r2SCAN+D4 predicts that PCl7 (P-421m) has an average volume per atom of 29.8 Å³/atom.